Computed values

| crystal | symmetry | method | electron effective mass m* [m0] |
|---|---|---|---|
| O6 U2 Y1 | Imm2 | r2SCAN+U | 5.00 |
| As3 Sb1 Si2 Zn2 | C2 | r2SCAN | 0.17 |
| Ag2 F8 Ge1 Hg1 | P2/m | r2SCAN | 0.59 |
| Ca2 I6 Mn1 | R-3 | r2SCAN+U+rVV10 | 1.60 |
| Am1 Ba1 Fe1 Na1 O6 | F-43m | r2SCAN+U | 6.90 |
| Ba2 Se4 Si1 | Ama2 | r2SCAN+rVV10 | 0.62 |
| Rb2Ag2HfTe4 | C222 | r2SCAN+rVV10 | 0.57 |
| C6H6O7 | P2_12_12_1 | r2SCAN+rVV10 | 8.10 |